Computed values

RPBE//rev-vdW-DF2 gives the reaction Cu(cod)* → Cu(cyclo[CCH2CH2CHCHCH2CH2CH])* + H* on Al-terminated θ-CuAl2(001) (cod: 1,5-cyclooctadiene) (remark: this method puts whole depositions too far uphill; the surface itself rearranges) a reaction energy (each species adsorbed separately) of 0.33 eV. rev-vdW-DF2//r²SCAN+rVV10 gives the reaction MoCl5 → MoCl4* + Cl* at a full inhibitor layer of butanoic acid (bound by nPrCOOH → C4H7O* + O* + ½ H2; 3.9 per nm²) on bare Mo(110) (1.54 nm² cell) (remark: not checked against measurements; other bonds change too; the inhibitors move aside, over an unknown barrier) a reaction energy (from the separated reactants to the adsorbed products) of -1.05 eV. rev-vdW-DF2 gives the surface reaction TiI₄* + Al* → TiI₃* + AlI* on the Al-terminated Al₃Ti(110) surface (remark: this method puts whole depositions too far uphill) a reaction energy (each species adsorbed separately) of -0.24 eV. optB88-vdW//rev-vdW-DF2 gives the loss of iodine from Al(CH₃CH(CH₂)CH₃)2I* to form Al(CH₃CH(CH₂)CH₃)2* and I* on aluminum-terminated Al₃Ta(110) (remark: this method puts whole depositions too far uphill) a reaction energy (each species adsorbed separately) of 0.05 eV.